First-principles data

According to WC, hexagonal NbB₂ (+1% uniaxial strain along [0001], other dimensions held) has an electronic DOS in a window of about ±0.2 eV centered on the Fermi energy of 0.343 states/eV per atom, a ⟨vF⟩ of 8.200 10⁵ m/s, a strain energy of 1.289 meV per atom and an applied uniaxial stress (σ > 0 for tension) of 4.606 GPa.
According to DFT (PBEsol), WMo3 (space group P4/mmm) (remark: doubtful) has an electronic DOS in a window of about ±0.2 eV centered on the Fermi energy of 0.513 states/eV per atom and a ⟨vF⟩ of 4.882 10⁵ m/s.
At the DFT-LDA level, fluorite-type PtSn₂ (space group #225) shows an electronic DOS in a window of about ±0.2 eV centered on the Fermi energy of 0.352 states/eV per atom and a ⟨vF⟩ of 8.823 10⁵ m/s.
At the r2SCAN meta-GGA level, CsCl-type ScPt shows an electronic DOS in a window of about ±0.2 eV centered on the Fermi energy of 0.552 states/eV per atom, an unscreened plasma energy averaged over polarisation directions of 7.470 eV and a directionally averaged resistivity–mean free path product of 7.491 10⁻¹⁶ Ω m².
At the r2SCAN+SOC level, hcp La (space group #194) (at 4 GPa) shows an electronic DOS in a window of about ±0.2 eV centered on the Fermi energy of 1.561 states/eV per atom and a ⟨vF⟩ of 3.781 10⁵ m/s.
According to r2SCAN meta-GGA, BaAu2 (space group P6/mmm) has an electronic DOS in a window of about ±0.2 eV centered on the Fermi energy of 0.285 states/eV per atom and a ⟨vF⟩ of 7.402 10⁵ m/s.
According to AM05, hcp Sr (space group #194) has an electronic DOS in a window of about ±0.2 eV centered on the Fermi energy of 1.351 states/eV per atom and a ⟨vF⟩ of 2.554 10⁵ m/s.
At the DFT (PBEsol) level, Ta₂RuAl (space group #139) (on the lattice of Ta2RuCu) shows an electronic DOS in a window of about ±0.2 eV centered on the Fermi energy of 0.933 states/eV per atom, a ⟨vF⟩ of 4.236 10⁵ m/s, an unscreened plasma energy averaged over polarisation directions of 6.238 eV, an in-plane Drude plasma frequency of 5.681 eV, a Drude plasma energy ħω_p along the c axis of 7.225 eV and a directionally averaged resistivity–mean free path product of 6.738 10⁻¹⁶ Ω m².
According to r2SCAN meta-GGA, SrAg5 (space group P6/mmm) has an electronic DOS in a window of about ±0.2 eV centered on the Fermi energy of 0.399 states/eV per atom, an unscreened plasma energy averaged over polarisation directions of 6.478 eV, an in-plane Drude plasma frequency of 5.357 eV, a Drude plasma energy ħω_p along the c axis of 8.276 eV, a directionally averaged resistivity–mean free path product of 11.95 10⁻¹⁶ Ω m² and a basal-plane ρλ of 15.84 10⁻¹⁶ Ω m².
At the r2SCAN meta-GGA level, NiRhAl2 (space group P4/mmm) shows an electronic DOS in a window of about ±0.2 eV centered on the Fermi energy of 0.410 states/eV per atom, a ⟨vF⟩ of 4.861 10⁵ m/s, an arithmetic mean of the Voigt and Reuss shear moduli of 90.43 GPa, a VRH-averaged elastic modulus E of 234.7 GPa, a c11 of 272.6 GPa and a c12 of 147.9 GPa.
At the DFT-LDA level, WC-type MoP shows an electronic DOS in a window of about ±0.2 eV centered on the Fermi energy of 0.377 states/eV per atom and a ⟨vF⟩ of 6.388 10⁵ m/s.
According to DFT (PBEsol), SrSi₂ (space group #141) (on the lattice of LaSi2) has an electronic DOS in a window of about ±0.2 eV centered on the Fermi energy of 0.258 states/eV per atom.
At the DFT-LDA level, MgNiAs (space group #216) shows an electronic DOS in a window of about ±0.2 eV centered on the Fermi energy of 0.503 states/eV per atom, a ⟨vF⟩ of 5.998 10⁵ m/s, an arithmetic mean of the Voigt and Reuss shear moduli of 46.72 GPa, a VRH-averaged elastic modulus E of 123.0 GPa, a c11 of 172.9 GPa and a c12 of 81.12 GPa.
According to DFT (PBEsol), D022 NbAl3 (space group I4/mmm) (at 15 GPa) (remark: doubtful) has an electronic DOS in a window of about ±0.2 eV centered on the Fermi energy of 0.114 states/eV per atom and a ρλ figure of merit for c-axis transport of 81.19 10⁻¹⁶ Ω m².
At the LAK level, GaSbBP₃ (space group #156) (on the lattice of GaAlBP3) shows an electronic DOS in a window of about ±0.2 eV centered on the Fermi energy of 0.432 states/eV per atom.
According to r2SCAN meta-GGA, Hf2TaC2N (space group P-3m1) has an electronic DOS in a window of about ±0.2 eV centered on the Fermi energy of 0.231 states/eV per atom.